Computed values

LaO6SbSr2 (#14) | r²SCAN | bulk modulus: 130 GPa